First-principles data

- Ba4Ti3O10 (Fmm2): r²SCANh, of the electrons alone, at long wavelengths birefringence 0.057, index of refraction 2.169
- Sc3Ti5N8 (R-3m): phonons alone in r²SCAN, at 300 K electronic mean free path ℓ at T = 300 K from r²SCAN, with any spin–orbit coupling correction included 4.5 nm, intrinsic (phonon-limited) resistivity ρ at 300 K 24.46 μΩ·cm
- Sr5Ti5O13 (P4/m), double counting: following, bands: r2scan, kelvin: 600: r²SCAN+DMFT at 600 K, paramagnetic, with an assumed rate for phonons (remark: with mostly assumed scattering) dc resistivity ρ at T = 600 K (DMFT) 423 μΩ·cm, Seebeck coefficient S at T = 600 K from dynamical mean-field theory -46.5 μV/K
- LaSnO (P4/nmm): the Boltzmann equation for a metal (on r²SCAN's electron-phonon coupling, with PBEsol's spin-orbit correction) electronic mean free path ℓ at T = 300 K from r²SCAN, with any spin–orbit coupling correction included 5.3 nm, ρph(300 K) from r2SCAN with any SOC correction 47.12 μΩ·cm, line resistivity at 8 nm linewidth and 300 K (square cross-section, r2SCAN with any spin-orbit coupling correction) 52.9 μΩ·cm, electron Drude lifetime τD at T = 300 K from r2SCAN, with spin–orbit correction if any 5.5 fs, ρ_max/ρ_min over crystal directions 10.80, phonon contribution to the resistivity at T = 300 K along the best-conducting axis 32.87 μΩ·cm
- CaCuO2 (P4/mmm): r²SCAN net magnetization 0.0 Bohr magnetons per atom
- MgZn3O4 (Pmn21), wavelength: 248: HSE06 with independent particles, at long wavelengths zero-frequency refractive index n(0) from HSE06 bands in the IPA 1.79, static-limit birefringence Δn(0) at the HSE06 independent-particle level 0.009
- orthorhombic Cu2CdGeS4: harmonic phonons in HSE06 (as a correction to r²SCAN's) HSE06 rms displacement of Ge along one axis at 298 K 0.0869 angstrom, average vibrational frequency of Ge (HSE06) 213 cm-1
- β-Ga2O3: r²SCAN crystallographic density Dx 5.93 g/cc, energy relative to competing phases -335 meV/atom, energy of cohesion 4.93 eV atom⁻¹; vs experiment: density = 5.863 g/cm³ (β), cohesive energy = 4.94 eV per atom (heats of formation)
- NdScCl3 (C2/m): r²SCAN+rVV10 largest eigenvalue of κ_lat (r2SCAN, phonon BTE, T = 300 K) 7.68 W/(m·K)
- defect chalcopyrite HgGa2Te4 (I-4): r²SCAN r2SCAN high-frequency relative permittivity 10.01
- Sc2SeS2 (Immm): r²SCAN enthalpy of formation -2.1 eV atom⁻¹
- antiperovskite Ca3SnO (Pm-3m): HSE calculated direct band gap 0.38 eV, calculated Eg (with SOC) 0.24 eV, crystallographic density Dx 3.76 g/cc, energy relative to competing phases -49 meV/atom